pseudomorphic Ti/Ag(110) / PBEsol (remark: the same calculation in r2SCAN+rVV10 missed its lab check on wetting) / differential formation energy per atom of monolayer 1, unstrained bulk metal reference (wetting if negative): 0.97 eV / film growth energy per atom for monolayer 2, referenced to the relaxed bulk metal: 0.03 eV / film growth energy per atom for monolayer 3, referenced to the relaxed bulk metal: -0.30 eV / γ(1 ML/substrate) − γ(bare substrate), with μ_metal = E_bulk: 1.34 J/m2 / average energy per atom to desorb the whole first monolayer as free atoms: 4.85 eV / energy per film atom to move the first monolayer from on top of the substrate to just below its top layer: -0.55 eV
hydroxylated α-Al2O3 (0001) facet with bridge-bonded OH at a surface concentration of 15.3/nm², Hf atom (in Cl2Hf; bonded to 2 Cl, and to 4 O of the surface) of the adsorbed product of the step O-H* + O-HfCl3* → (O)2HfCl2* + HCl (earlier: HfCl4 binds at O-H and loses Cl as HCl), areal coverage of 0.73 per square nanometer / HSE06 ΔSCF on r2SCAN+rVV10 geometries (remark: its lab check passed, but had no case like this; its calibration, in a metal, may not carry over; the product may have lower forms; less sure for a transition metal in a compound) / Hf 4f7/2 core ionization energy (relative to the vacuum level of the surface with no adsorbate, calibrated using one experimental peak): 20.54 eV
gas-phase reaction InPhCl2 → InCl2 + Ph / ωB97M-V//PBE0-D3(BJ) (remark: not checked against measurements) / DH_298 (bond dissociation enthalpy): 305.6 kJ mol⁻¹ / reaction free energy at 298 K and 1 bar: 251 kJ mol⁻¹ / reaction free energy at 500 K and 1 bar: 212 kJ mol⁻¹ / reaction free energy at 700 K and 1 bar: 173 kJ mol⁻¹
an N vacancy near the interface of SiO2 on Si3N4, 3.1 Å into the amorphous Si3N4 from interface 1, at a site bonded to 3 Si, Fermi level at the VBM of amorphous Si3N4, against N2 molecules / r2SCAN (remark: one site in one model; a nearby site is lower; a lower state of another sort isn't counted; not checked against measurements) / formation energy for a defect charge of -2: 9.31 eV
beta-Si3N4 (space group P63/m), N vacancy defect, N sublattice position coordinated by 3 Si atoms, mean separation 1.73 Å, total spin magnetization 1 μB (charge state +2), 0 μB (charge state +1) / r2SCAN (remark: one charge is never the lowest (negative U); one charge would lose its carrier to a band; from an extrapolated curve; such barriers missed their lab check, and real ones can be far lower) / Marcus activation energy for hole capture by the defect in charge state +1: 0.63 eV
gas-phase dissociative electron attachment e⁻ + MeCHO → CH2CHO⁻ + H, parent molecule: acetaldehyde / PBE0-D3(BJ)//ωB97X-D3(BJ) (remark: not checked against measurements) / thermodynamic energy threshold E_thr at 0 K: 2.17 eV
gaseous TeH(vinyl) / PBE0-D3(BJ) / molecular dipole moment: 0.71 D / ε_HOMO: -6.15 eV / calculated E_gap (HOMO-LUMO): 5.30 eV / zero-point vibrational energy (ZPVE): 126.5 kJ mol⁻¹ / standard-state entropy at 298 K: 306 J/(mol K) / harmonic IR peak position of the most intense band: 2152 cm^-1
a-SiO2 with a surface OH coverage of 4.1 per nm², reaction O-H* + HfCp(NMe2)3 → O-Hf(C5H5)(NMe2)2* + HNMe2 (HfCp(NMe2)3 = (cyclopentadienyl)tris(dimethylamido)hafnium) at a full inhibitor layer of butyl(dimethylamino)dimethylsilane (bound by SiMe2(nBu)(NMe2) + H* → SiC6H15* + C2H7N; 2.1 per nm²), less one molecule per cell,, surface cell area 1.45 nm², p = 10 Pa / transition-state theory on r2SCAN+rVV10 (remark: not checked against measurements; an unconfirmed saddle; one patch of a glass that a learned potential made; the slab has a lower form; with estimated vibrations) / Arrhenius activation energy of the reaction from the adsorbed state at 250 °C: 0.09 eV / log10(A / s⁻¹) for the reaction from the adsorbed state at 250 °C: 11.7 / common logarithm of the forward reaction rate coefficient (per second, from the adsorbed state) at 250 °C: 10.9 / log10 of the backward rate constant (s⁻¹) at 250 °C: 4.7 / log10 γ (γ = reaction probability per collision) at 250 °C: -0.1
3C-SiC (space group F-43m), Se on C's site, charge +1, 1 unpaired electron / r2SCAN (remark: sensitive to a small gap between the defect's levels) / force constant k of the Se–Si stretch (4 nearest Si atoms): 9.9 eV/Å²
a-As2Se3, reaction As-Se + H2O → As-OH + H-Se of one molecule with one As-Se bond, one bond chosen as representative, 2.43 Å long, coordination 3 Se at the attacked As and 2 As at the leaving Se, angle at that Se 98° / transition-state theory on r2SCAN+rVV10 (remark: not checked against measurements; a learned potential made the glass; no tunnelling or back reaction) / log₁₀ A (pre-exponential factor A in s⁻¹, with zero-point correction, 25 °C): 15.2 / decadic logarithm of the rate coefficient in s⁻¹ for a molecule in the site neighbouring the bond at 400 °C: 2.0 / decadic logarithm of the rate in s⁻¹, normalised per bond, with the dissolved molecules in equilibrium with 1 bar of gas at 400 °C: -3.3 / log₁₀ A (pre-exponential factor A in s⁻¹, with zero-point correction, 400 °C): 13.7 / decadic logarithm of the rate coefficient in s⁻¹ for a molecule in the site neighbouring the bond at 900 °C: 6.6 / decadic logarithm of the rate in s⁻¹, normalised per bond, with the dissolved molecules in equilibrium with 1 bar of gas at 900 °C: 0.7
isolated neutral Nb–I diatomic system, lowest-lying state found, unrestricted orbitals / scalar-relativistic LDA (remark: unlike r2SCAN's) / net number of unpaired electrons at 0.6 Å: 2 / net number of unpaired electrons at 1.1 Å: 0.00 / net number of unpaired electrons at 1.5 Å: 2 / net number of unpaired electrons at 1.6 Å: 2 / net number of unpaired electrons at 1.8 Å: 2
reaction Rh(acac)(CO)* → Rh(CO)* + acac* on Al/Rh-terminated RhAl(110), acac: acetylacetonate / rev-vdW-DF2 (remark: this method missed its lab check) / intrinsic activation energy of the surface step, from the adsorbed reactant: 0.74 eV